PBEsol gives Si substituting for Ga (site 2 of 2) in InGa2Al3P6 (space group Pm) (1 in 4) (remark: doubtful) a ΔE<sub>sub</sub> of 1.28 eV. PET-MAD-S 1.6 (machine-learned potential) predicts that Hf<sub>2</sub>ZrTi<sub>2</sub>N<sub>5</sub> (space group I4/mmm) has an elastic stiffness coefficient c<sub>44</sub> of 100.9 GPa, a ν<sub>VRH</sub> of 0.251, an aggregate compressional wave velocity V<sub>P</sub> of 6.664 km s⁻¹, an aggregate shear-wave velocity V<sub>S</sub> of 3.841 km s⁻¹ and a Debye temperature from elastic wave velocities of 570.1 K. LDA gives the (001) surface of Mg2ZnO3 (space group Immm) (9.1 Å film) a VBM depth below vacuum of 4.57 eV. PBE predicts that neutral interstitial hydrogen in SiGe<sub>3</sub>N<sub>4</sub>O<sub>2</sub> (space group P1) (30-atom cell, from the pure elements) (remark: doubtful: it includes the strain energy of another functional's geometry) has a defect formation energy of 1.94 eV.